{"compound": "Cs2LiAgBr2Cl2", "space_group": "Pmm2", "method": "HSE06", "E_onset (α = 10 μm⁻¹) [eV]": 5.595, "optical reflectivity at a wavelength of 589 nm [%]": 6.825, "refractive index at a wavelength of 589 nm": 1.707, "extinction coefficient at 589 nm": 0.000, "refractive index at a wavelength of 193 nm": 2.019, "extinction coefficient at 193 nm": 0.179}
{"compound": "Ru-Rh-Co compound Ru2RhCo3", "space_group": "P3m1", "system": "(11-20) surface plane, 3.9 Å film", "method": "HSE06", "remark": "doubtful", "electron work function [eV]": 4.4}
{"compound": "Ta6CrRu", "space_group": "I4/mmm", "system": "Fe substituting for Ru, 1 in 4", "method": "SevenNet-0 (machine-learned potential)", "energy of substitution [eV]": 0.7}
{"compound": "Ba2LaTaO6", "space_group": "R-3", "system": "Y substituting for Ba, 12.5% Y", "method": "PBEsol", "computed widest band gap in the vicinity of the Fermi level [eV]": 3.693, "computed HOMO-LUMO gap [eV]": 0.000}
{"compound": "Mo-Al compound MoAl4", "space_group": "I4/m", "system": "(110) surface plane, 9.3 Å film", "method": "PBEsol+DMFT", "largest screened d-shell local moment in the paramagnetic phase [μ_B]": 0.201, "largest instantaneous d-shell magnetic moment [μ_B]": 1.715, "QP mass enhancement": 1.119}
{"compound": "iron cobalt phosphide (FeCoP4)", "space_group": "P2/m", "system": "V(P)^{0} center (next to 1 Co, 2 Fe and 1 P), 24-atom cell, from the pure elements", "method": "MACE-MPA-0 (machine-learned potential)", "formation energy E_f [eV]": 3.0}
{"compound": "strontium scandium antimonide (SrScSb)", "space_group": "P4/nmm", "system": "Sr(i)^{0} center, 24-atom cell, from the pure elements", "method": "optB86b-vdW", "remark": "doubtful: it includes the strain energy of another functional's geometry", "formation energy E_f [eV]": 2.8}
{"compound": "Hf3ZrS2Se6", "space_group": "P3m1", "method": "HSE06+D3(BJ)", "computed widest band gap in the vicinity of the Fermi level [eV]": 0.977, "computed HOMO-LUMO gap [eV]": 0.977}